Calculated properties

Crystal & Symmetry & Case & Theory & Remark & Surface energy γ [J m⁻²] \\
\hline
InAl2AsSb2(100) surface & I-4m2, #119 & 8.6 Å thick & PBEsol+D3(BJ) & doubtful: it includes the strain energy of another functional's geometry & 0.81 \\
indium aluminum sulfide InAlS3 & R3c, #161 & (11-20) surface plane, 12.6 Å thick & DFT-PBEsol & - & 0.64 \\
gallium aluminum phosphide GaAl2P3 & P3m1, #156 & (11-20) surface plane, 3.9 Å thick & DFT-PBE & doubtful: it includes the strain energy of another functional's geometry & 0.67 \\
K2NiF4-type Sr2VO4(001) surface & - & 12.6 Å thick & DFT-PBEsol & - & 0.68 \\